HSE gives TbTaRu₂ (#225) (remark: 4f levels left out) a theoretical band gap of 0.00 eV.